First-principles data

When the reaction O-Si(NCO)3* + H2O → O-Si(NCO)2(OH)* + HNCO (co-reactant's ligand exchange; following O-H* + Si(NCO)4 → O-Si(NCO)3* + HNCO; the grafted Si is bonded to one O of the surface) on hydroxylated α-cristobalite SiO2(101) (single silanols, 4.9 OH/nm²) (in-plane supercell area of 1.63 nm²) is calculated with HSE06-D3(BJ)//r2SCAN+rVV10, the E_LUMO of the reacted slab vs. vacuum (any gas-phase product removed) is -1.37 eV.